{"compound": "Sr3H5At", "space_group": "Cmcm", "method": "HSE", "calculated E_gap [eV]": 3.22}
{"compound": "Au2PdV", "space_group": "P2_1/m", "method": "r²SCAN", "ρλ along the worst axis [×10⁻¹⁶ Ω m²]": 33.3}